DFT results

At the DFT-HSE06 level, WAlSeS₃ (space group Amm2, orthorhombic) (remark: doubtful: the cell and its end members may not have kept one structure) shows a ΔH_mix relative to WAlS₄ (Cmmm) and WAlSe₄ (Cmmm) of 0.909 meV/atom.